B20 RhGe (P213) (r2SCAN structure) was studied in r2SCAN with spin–orbit coupling + Boltzmann transport with a constant mean free path (remark: not checked against measurements), where its transverse orbital magnetoresistance Δρ/ρ (averaged over three axes, with field times mean free path at 100 T nm) equals 2.7 %, its transverse orbital magnetoresistance Δρ/ρ (averaged over three axes, with field times mean free path at 1000 T nm) equals 110 %, its longitudinal orbital magnetoresistance Δρ/ρ (averaged over three axes, with field times mean free path at 100 T nm) equals 0.36 % and its longitudinal orbital magnetoresistance Δρ/ρ (averaged over three axes, with field times mean free path at 1000 T nm) equals 5.7 %.